Computed values

- monoclinic FrGaS2 (space group No. 15), (001)-oriented surface, 5.4 Å film: DFT-HSE06 γ_surf 0.34 J/m^2
- La2ScZn (space group P4mm), (110) surface, 5.0 Å film: DFT-PBEsol γ_surf 0.96 J/m^2
- HfCu2 (space group I4/mmm), (110) surface, 6.9 Å film: DFT-r2SCAN γ_surf 1.64 J/m^2
- tetragonal AsCaHMn (space group No. 129), (100)-oriented surface, 7.6 Å film: DFT-PBEsol γ_surf 1.30 J/m^2
- orthorhombic Al2BaPdPt (space group No. 67), (110)-oriented surface, 8.9 Å film: DFT-r2SCAN γ_surf 0.87 J/m^2
- tetragonal InLu2Ni2 (space group No. 127), (100)-oriented surface, 7.2 Å film: optPBE-vdW (remark: doubtful: it includes the strain energy of another functional's geometry) γ_surf 1.45 J/m^2
- tetragonal Co4Pt5Zn (space group No. 123), (110)-oriented surface, 5.7 Å film: DFT-PBEsol γ_surf 2.44 J/m^2
- TiNiSi-type GeMnNi, (010)-oriented surface, 7.3 Å film: DFT-HSE06 (remark: doubtful: it includes the strain energy of another functional's geometry) γ_surf 1.33 J/m^2
- monoclinic AsGaMg (space group No. 5), (100)-oriented surface, 11.1 Å film: DFT (LDA) (remark: doubtful: it includes the strain energy of another functional's geometry) γ_surf 0.65 J/m^2
- trigonal Cl6KRb2Rh (space group No. 164), (10-10)-oriented surface, 12.1 Å film: DFT-HSE06 γ_surf 0.08 J/m^2
- trigonal AlCr2 (space group No. 164), (10-10)-oriented surface, 7.0 Å film: HISS (remark: doubtful: it includes the strain energy of another functional's geometry) γ_surf 3.77 J/m^2
- orthorhombic CKNS, (010)-oriented surface, 13.1 Å film: revTPSS (remark: doubtful: it includes the strain energy of another functional's geometry) γ_surf 0.14 J/m^2
- tetragonal NiRuScSi2 (space group No. 119), (100)-oriented surface, 9.6 Å film: DFT-HSE06 (remark: doubtful: it includes the strain energy of another functional's geometry) γ_surf 2.27 J/m^2
- tetragonal AgHf2Zn2 (space group No. 127), (100)-oriented surface, 10.0 Å film: PET-OMat-S (machine-learned potential) γ_surf 1.69 J/m^2
- tetragonal GePtRu3Si3 (space group No. 99), (110)-oriented surface, 10.6 Å film: DFT-HSE06 (remark: doubtful: it includes the strain energy of another functional's geometry) γ_surf 0.94 J/m^2
- Ra2Sn (space group Fm-3m), (111) surface, 9.8 Å film: DFT-HSE06 γ_surf 0.28 J/m^2
- pyrite-type N2Si, (001)-oriented surface, 4.4 Å film: WC γ_surf 2.34 J/m^2
- Pb4CdS5 (space group Immm), (010) surface, 11.7 Å film: vdW-DF3-opt1 (remark: doubtful: it includes the strain energy of another functional's geometry) γ_surf 0.34 J/m^2
- cubic CGa2Ti6 (space group No. 225), (111)-oriented surface, 4.7 Å film: DFT-PBEsol γ_surf 2.05 J/m^2
- cubic InNiRuZr (space group No. 216), (110)-oriented surface, 6.7 Å film: DFT-PBEsol γ_surf 1.72 J/m^2
- tetragonal IrPtZnZr (space group No. 119), (100)-oriented surface, 10.2 Å film: DFT-r2SCAN γ_surf 2.23 J/m^2
- tetragonal Hf5MnRh4 (space group No. 123), (110)-oriented surface, 9.0 Å film: DFT-PBEsol γ_surf 1.93 J/m^2
- orthorhombic BaCo2Ga5 (space group No. 71), (010)-oriented surface, 10.3 Å film: PET-OMat-S (machine-learned potential) γ_surf 0.82 J/m^2
- C54 Al2Ru, (010)-oriented surface, 10.0 Å film: DFT-HSE06 (remark: doubtful: it includes the strain energy of another functional's geometry) γ_surf 2.72 J/m^2